First-principles data

With r2SCAN+rVV10 with HSE06 band edges, we obtain for V_Ga in luzonite-type In0.25Ga0.75As a number of unpaired electrons per defect of charge +1 of 0.00, a number of unpaired electrons per defect of charge -1 of 2, a number of unpaired electrons per defect of charge -2 of 1 and a number of unpaired electrons per defect of charge -3 of 0.00.